DFT results

Task: estimate the HSE06@PBE result for In3Ga2Al3N8 (P3m1, trigonal).
Answer: calculated band gap 1.51 eV